According to r2SCAN+rVV10, a single Au adatom on bare WC(0001), ending in W has a closest W separation at the energetically most favourable adsorption site of 2.69 angstrom, an adatom height at the lowest-energy site, relative to the outermost atom of the clean surface of 2.07 angstrom, a Bader charge at the preferred adsorption site of -0.51 e and an adatom local spin magnetic moment, magnitude, by Hirshfeld analysis at the energetically most favourable site of 0.00 μ_B.

At the r2SCAN+rVV10 level, an isolated Ti adatom on W(110) under 3% biaxial compressive strain shows a nearest-neighbour distance to W at the saddle point for the most facile hop of 2.52 angstrom, a saddle-point height over the outermost atom of the clean surface, lowest-energy hopping path of 2.08 angstrom, a QTAIM (Bader) charge at the saddle point of the lowest-barrier hop of 0.87 e and a magnitude of the adatom's Hirshfeld magnetic moment (spin only) at the easiest hop's transition state of 1.32 μ_B.

According to DFT-PBEsol, an isolated Co adatom on Cu(100) whose top layer contains W at a fraction of 1/4 (remark: a lower site may have been missed; the adatom is metastable, as it's lower once it enters or rearranges the surface; the adatom is partly embedded, or the surface buckles under it; the added element's arrangement is assumed) has a closest W separation at the energetically most favourable adsorption site of 2.17 angstrom, an adatom height at the lowest-energy site, relative to the outermost atom of the clean surface of 1.24 angstrom, a Bader charge at the preferred adsorption site of -0.11 e and an adatom local spin magnetic moment, magnitude, by Hirshfeld analysis at the energetically most favourable site of 1.04 μ_B.